Calculated properties

With r²SCAN, we obtain for Ca1 Na2 O4 Ti1 [I-42m] a formation enthalpy of -2.72 eV atom⁻¹. With r²SCAN, we obtain for C2 Ga2 Nb1 V3 [P3m1] a formation enthalpy of -0.56 eV atom⁻¹.